DFT results

According to ωB97M-V/C-PCM//B3LYP-D4, the cleavage of the Si–N bond of the silicon nitride cluster model Si(NHSiH3)2F-NHSiH3 by H2SO4 in aqueous solution (3 further explicit waters, etchant at 1 mol/L, its parts already together, associative path) (remark: this method missed its lab check; another path, with a much lower barrier, may be taken instead; ωB97M-V's Si-N barriers are far below those from measured etch rates) has a ΔG‡ at 25 °C (maximum rise in G from the reactants or any prior minimum) of 24.6 kJ/mol and a common logarithm of the transition-state theory (TST) rate per bond per second with 1 molar pre-associated etchant at 25 °C of 8.5. According to ωB97M-V/SMD//B3LYP-D4, the aqueous-phase HCl attack that cleaves the Zr–O bond of the Zr-silicate model cluster Zr(OH)3-OSi(OH)3 (3 further explicit waters, etchant at 1 mol/L, its parts already together, a path on which the metal first binds the new group) (remark: this method missed its lab check; the vibrations don't confirm a saddle; the metal has fewer neighbors than in many solids, so may react far more easily than its film; the metal may hold too few waters; ωB97M-V's barriers on metals are below measured ones; forms with a further bridge, which can be much lower, were left out) has a ΔG‡ at 25 °C (maximum rise in G from the reactants or any prior minimum) of 70.4 kJ/mol and a common logarithm of the transition-state theory (TST) rate per bond per second with 1 molar pre-associated etchant at 25 °C of 0.5. According to PBE0-D3(BJ)/SMD//B3LYP-D4, HO2⁻-induced Si–O scission in Si(OH)3-OSiH3 (a cluster mimicking SiO2) in aqueous medium via a pathway that preserves the reagent's O–O bond (3 further explicit waters, etchant at 1 mol/L, associative path) (remark: this method missed its lab check) has a ΔG‡ at 25 °C (maximum rise in G from the reactants or any prior minimum) of 69.5 kJ/mol and a common logarithm of the transition-state theory (TST) rate per bond per second in 1 molar etchant at 25 °C of 0.6. According to LC-ωPBE-D3(BJ)/SMD//B3LYP-D4, the bond-breaking attack of HF with HOAc on the Si–Si bond of the Si model cluster Si(SiH3)(OH)2-SiH3 in water (3 further explicit waters, etchant at 1 mol/L, its parts already together, associative path) (remark: this method missed its lab check) has a ΔG‡ at 25 °C (maximum rise in G from the reactants or any prior minimum) of 82.0 kJ/mol and a common logarithm of the transition-state theory (TST) rate per bond per second with 1 molar pre-associated etchant at 25 °C of -1.6. According to ωB97M-V/C-PCM//B3LYP-D4, aqueous-phase scission of the silicon–tin bond in Si(OH)3-SnH3 (a molecular model for SiGeSn) by the F⁻ ion (3 further explicit waters, etchant at 1 mol/L, associative path) (remark: this method missed its lab check) has a ΔG‡ at 25 °C (maximum rise in G from the reactants or any prior minimum) of 42.1 kJ/mol and a common logarithm of the transition-state theory (TST) rate per bond per second in 1 molar etchant at 25 °C of 5.4. According to r2SCAN-D4/SMD//B3LYP-D4, Si–Ge bond cleavage in SiH(GeH3)F-GeH3 (a cluster model of SiGe) by HF2⁻ in aqueous solution (3 further explicit waters, etchant at 1 mol/L, associative path) (remark: this method missed its lab check; rough, as its top isn't a saddle; B3LYP-D4 and ωB97M-V disagree, so the saddle may be misplaced; ωB97M-V's barriers for Ge and SiGe are far above those from measured etch rates) has a ΔG‡ at 25 °C (maximum rise in G from the reactants or any prior minimum) of 48.3 kJ/mol and a common logarithm of the transition-state theory (TST) rate per bond per second in 1 molar etchant at 25 °C of 4.3. At the ωB97M-V/SMD//B3LYP-D4 level, hydrolysis of the Zr–N bond by liquid water in the ZrF3-NHZr(OH)3 cluster model of an oxidized zirconium nitride surface (3 further explicit waters, in pure water, hydrolysis) (remark: this method missed its lab check; the metal has fewer neighbors than in many solids, so may react far more easily than its film; the metal may hold too few waters; ωB97M-V's barriers on metals are below measured ones; forms with a further bridge, which can be much lower, were left out) shows a ΔG‡ at 25 °C (maximum rise in G from the reactants or any prior minimum) of 77.5 kJ/mol and a log10(k_Eyring/s⁻¹) per bond at 25 °C in pure water of -0.8. According to PBE0-D3(BJ)/SMD//B3LYP-D4, the wet-etch step in which aqueous F⁻ together with NH4⁺ breaks the Si-O bond of Si(OSiH3)F2-OSiH3 (cluster model for SiO2) (3 further explicit waters, etchant at 1 mol/L, its parts already together, associative path) (remark: this method missed its lab check) has a ΔG‡ at 25 °C (maximum rise in G from the reactants or any prior minimum) of 48.9 kJ/mol and a common logarithm of the transition-state theory (TST) rate per bond per second with 1 molar pre-associated etchant at 25 °C of 4.2.